Within r2SCAN, CuKTe (#194) is found to have a calculated band gap of 1.08 eV.
Within r2SCAN, Sc6IrRuPt4 (C2/m) is found to have a formation energy of -1.18 eV per atom.
Ba2GeO6Si (#225) was studied in r2SCAN (remark: without LO-TO splitting), where its highest zone-center phonon frequency equals 681 cm⁻¹.
Within r²SCAN+D3(BJ), O3SrZn2 (#71) is found to have a mean electronic relative permittivity of 4.145 and a long-wavelength refractive index (mean over directions) of 2.036.
Within r2SCAN, Ba2CrO6Sb (#225) is found to have a bulk modulus of 162 GPa.
Within ωB97X, half-Heusler lithium zinc phosphide (pressure: 6 GPa) is found to have a calculated smallest direct gap of 7.675 eV.
Within HISS, NbNi2Ru4Ta (#139) is found to have a calculated band gap of 0.00 eV.
Within r²SCAN+D3(BJ), O6PtSrTe (#149) ((0001) biaxial strain, ε = -3%) is found to have a volume of 13.7 Å³ per atom.
Within LAK, AlClS (#156) is found to have a calculated band gap of 4.57 eV.
Within LDA, CsF6HgIn (#149) (remark: doubtful) is found to have a hole mass (harmonic mean over directions) of 7.484 m_e.
AsNbP5Ta2V3 (#8) was studied in SevenNet-0 (machine-learned potential), where its volume equals 15.1 Å³ per atom.
Within r2SCAN, Co2Ge2Zr (#139) (biaxially strained by +1.6% in the (110) plane, cell otherwise fixed) is found to have a calculated band gap of 0.00 eV.
Within r²SCAN+rVV10, ClI5P3Rh3 (#157) (remark: doubtful: it includes the strain energy of another functional's geometry) is found to have a formation energy of -0.58 eV per atom.
strontium monotelluride (SrTe) (#194) was studied in HSE06, where its lattice constant a equals 4.655 Å, its lattice constant c equals 8.099 Å, its density equals 4.703 g/cm³, its mean distance to the nearest neighbour equals 3.365 Å, its shortest distance from Te to its first shell of neighbours equals 3.365 Å and its longest distance from Te to its first shell of neighbours equals 3.365 Å. In experiments on SrTe (rock-salt, Fm-3m), the density is 4.83 g/cm³.
Within MS-PBEl, CdLa2O6V (#148) (in the MgLa2VO6 lattice) is found to have a largest spin moment on one atom of 0.916 μB.
Ta4GaC2As (P-6m2) was studied in PBEsol, where its lowest optical phonon at the zone centre (negative if imaginary) equals 76.38 cm⁻¹, its resistivity from phonons at 300 K (in the basal plane) equals 13.22 μΩ cm, its resistivity from phonons at 300 K (along c) equals 60.93 μΩ cm, its electron-phonon coupling constant λ equals 0.348 and its electrons' mean free path at 300 K equals 8.600 nm.